Formula & Case & Theory & Remark & Hirshfeld spin moment of Ta [Bohr magnetons] & M_tot [Bohr magnetons] \\
\hline
free-standing defect-free H-phase WSe2 monolayer with one Ta adatom, at 2% biaxial tensile strain & at the transition state for passing through & r2SCAN+rVV10 & the spin state depends on the k-mesh; the top is a crossing of two electronic states & 2.21 & 3 \\